crystal  space group  case  method  remark  result
ZnInGaO4  R3m  Sb on Zn's site, ordered model, charge +3, no free-carrier scattering, 1e20 defects/cm³, averaged over directions  PBEsol (partly with r2SCAN force constants) + T-matrix and Boltzmann transport  the same calculation in r2SCAN missed its lab check on dopants that give free carriers; the real, disordered material conducts heat much less well  lattice thermal conductivity at 300 K (with only the defect's mass change) 20.9 W/(m K)
monoclinic hafnium oxide  No. 14  defect pair of In incorporated on the Hf sublattice and a missing O atom (In_Hf–V_O), charge +2, spin 1/2, on the O site with 3 Hf at a mean 2.08 Å, about C1 symmetry, nucleus: O with 2 Hf at 2.03 to 2.16 Å and 1 In at 2.12 Å, 2.67 Å from the atom with the most spin  HSE06 hybrid DFT  -  principal ¹⁷O hyperfine value (smallest in size) -0.10 MHz; principal ¹⁷O hyperfine value (middle in size) 0.18 MHz; principal ¹⁷O hyperfine value (largest in size) -32.4 MHz; core-polarization part of the isotropic ¹⁷O hyperfine coupling 8.79 MHz
AlMe3 adsorbed on amorphous SiO2 with 2.1 OSiMe3 and 2.1 OH per nm²  -  coverage 0.69 per nm², intact  HSE06-D3//r2SCAN+rVV10  not checked against measurements; distant slab atoms move, so it may depend on the cell's size; one small patch, and a learned potential made the glass; the surface is metastable, as it has a lower form  adsorption energy (against half a free Al2Me6 molecule) -0.60 eV